{"formula": "one Mg atom on free-standing monolayer 1H-MoSe2 with one Se vacancy in the upper face", "case": "where it lands from below", "xc": "r²SCAN+rVV10", "Bader charge of Mg [e]": 1.04, "Hirshfeld moment of Mg [μB]": 0.66, "net spin moment [μB]": 0, "shortest Mg-Se distance [Å]": 2.67}
{"formula": "neutral Na atom interacting with a neutral Ca atom in vacuum", "case": "lowest electronic state found, unrestricted calculation", "xc": "scalar-relativistic Hartree-Fock", "remark": "unlike r2SCAN's", "net number of unpaired spins (0.45 Å apart)": 3, "net number of unpaired spins (0.8 Å apart)": 3}
{"formula": "alpha-Al2O3", "sg": "R-3c, #167", "case": "gold replacing aluminum (Au_Al), ground-state structure at each charge state q", "xc": "DFT-HSE06", "remark": "not checked against measurements", "change in formation energy at a hydrostatic volume change of -1.5% (charge -2, Fermi level at the valence band top) [meV]": 400, "change in formation energy at a hydrostatic volume change of +1.5% (charge -2, Fermi level at the valence band top) [meV]": -396, "change in formation energy at -2% biaxial strain in the (001) plane (charge -2, Fermi level at the valence band top) [meV]": 874, "change in formation energy at +2% biaxial strain in the (001) plane (charge -2, Fermi level at the valence band top) [meV]": -1274, "change in formation energy at -1% strain under uniaxial stress along [100] in the most favourable orientation (charge -2, Fermi level at the valence band top) [meV]": 144, "change in formation energy at +1% strain under uniaxial stress along [100] in the most favourable orientation (charge -2, Fermi level at the valence band top) [meV]": -232}
{"formula": "reaction Ti(N(CH3)2)2* + H* → Ti(N(CH3)2)* + HN(CH3)2* on Al-terminated Al3Ti(110)", "xc": "rev-vdW-DF2", "remark": "the saddle is only one stage's, and another may be higher; DFT didn't follow the whole path", "Ti-N distance in the transition state (breaking bond) [Å]": 2.96, "N-H distance in the transition state (forming bond) [Å]": 1.03, "magnitude of the transition state's imaginary frequency (rigid slab) [cm-1]": 107, "net Bader charge on the adsorbate in the transition state [e]": 0.40, "zero-point correction to the forward barrier [eV]": 0.13}
{"formula": "the gas-phase dissociative ionization e⁻ + Zr(OMe)4(NH3) → Zr(OMe)3(NH3)⁺ + OCH3 + 2 e⁻", "xc": "ωB97M-V//ωB97X-D3(BJ)", "remark": "not checked against measurements", "thermochemical threshold energy at 0 K [eV]": 9.11}
{"formula": "Σ67 (972)[-111] symmetric tilt grain boundary in bcc Mo", "xc": "DFT-r2SCAN", "shortest Mo-Mo distance [Å]": 2.42}
{"formula": "the gas-phase dissociative electron attachment e⁻ + AlF2I → AlFI + F⁻", "xc": "r²SCAN-D4//ωB97X-D3(BJ)", "remark": "not checked against measurements", "thermochemical threshold energy at 0 K [eV]": 3.12}
{"formula": "the gas-phase dissociative electron attachment e⁻ + Si(OMe)2 → Si(OMe)⁻ + OCH3", "xc": "B2GP-PLYP-D3(BJ)//ωB97X-D3(BJ)", "remark": "not checked against measurements", "thermochemical threshold energy at 0 K [eV]": 4.39}
{"formula": "the reaction CH3C(CH3)N* → CH3C(CH2)N* + H* on Al3Ta(110)", "xc": "non-spin-polarized r²SCAN+rVV10//rev-vdW-DF2 in VASP", "remark": "the same calculation in rev-vdW-DF2 missed its lab check; these minima needn't be the lowest", "forward barrier from the local minimum just before the transition state [eV]": 1.165, "reverse barrier from the local minimum just after the transition state [eV]": 0.408}
{"formula": "the gas-phase reaction TiBr3 → TiBr2 + Br", "xc": "a collision-limit estimate on ωB97M-V//PBE0-D3(BJ) with Lindemann falloff", "remark": "not checked against measurements; unsure, as CCSD(T) disagrees", "log10 of an upper bound on the rate constant in s⁻¹ (300 °C, in 100 Pa of N2)": -17.4}
{"formula": "bare Cu(111)", "case": "tetrakis(dimethylamido)hafnium adsorbed on a full inhibitor layer of methanesulfonic acid (bound by MeSO3H → CH3SO3* + ½ H2; 5.4 per nm²), 1.48 nm² cell", "xc": "rev-vdW-DF2//r²SCAN+rVV10", "remark": "not checked against measurements; the reference layer relaxed to a lower form", "molecular adsorption energy (negative if bound) [eV]": -0.54}
{"formula": "neutral Te atom interacting with a neutral Hf atom in vacuum", "case": "head-on impact, CM-frame energies, lowest electronic state obtained", "xc": "scalar-relativistic r²SCAN", "remark": "not checked against measurements", "distance of closest approach (at 300 eV) [Å]": 0.991, "distance of closest approach (at 1000 eV) [Å]": 0.740, "distance of closest approach (at 3000 eV) [Å]": 0.546}
{"formula": "bixbyite In2O3", "sg": "Ia-3, #206", "case": "titanium replacing indium complexed with the oxygen self-interstitial (Ti_In–O_i), charge 0, spin 1/2, on the In site with 6 O at a mean 2.19 Å, about C1 symmetry, nucleus: O with 1 Ti at 2.10 Å, 3 In at 2.12 to 2.23 Å and 1 O at 2.40 Å, 2.4 Å from the atom with the most spin", "xc": "r²SCAN on HSE06 geometries", "remark": "this charge is never the stable one; the sign means little, as η is near 1", "quadrupole coupling eQVzz/h of ¹⁷O [MHz]": -0.99}
{"formula": "InGaZnO4 in the amorphous phase", "case": "O atom (neighbours Ga at 1.91 Å (which has 4 O), In at 2.21 Å (4 O), In at 2.33 Å (6 O), In at 2.42 Å (6 O); 1.95 Å from the defect) at an O vacancy (charge +2; the missing O was bonded to 3 In and 1 Zn; nearest metals In at 2.2 Å, Zn at 2.3 Å, In at 2.4 Å, In at 2.6 Å and Ga at 3.1 Å)", "xc": "r²SCAN with a full core hole", "remark": "such values missed their lab check; a learned potential made the glass", "shift of the onset of the O K-edge absorption (relative to the same atom without the defect) [eV]": -0.01, "shift of the centroid of the O K-edge absorption (relative to the same atom without the defect) [eV]": -0.38}
{"formula": "oxidation of SiH(SiH3)2–GeH3 (SiGe model cluster) at the Si–Ge bond by CH3COOOH(aq)", "case": "oxidation in a single elementary step, 1 molar etchant, 3 more waters included explicitly", "xc": "PBE0-D3(BJ)/SMD//B3LYP-D4", "remark": "this method missed its lab check; ωB97M-V's barriers for Ge and SiGe are far above those from measured etch rates", "Gibbs energy barrier at 25 °C (largest rise from the reactants or any minimum reached first) [kJ/mol]": 114.1, "log10 of the Eyring rate per bond in s⁻¹ (25 °C, 1 mol/L of etchant)": -7.2}
{"formula": "HfO2 on Ga-terminated GaAs(001)", "case": "O atom (bonded to 2 Hf at 1.90 to 1.98 Å with an angle of 146°; 2.2 Å into the amorphous HfO2 from the interface) in a stack", "xc": "HSE06 ΔSCF", "remark": "atoms' shifts narrowly missed their lab check; one small model of the interface", "core-level O 1s binding-energy shift (relative to the mean line inside the amorphous HfO2) [eV]": -0.43}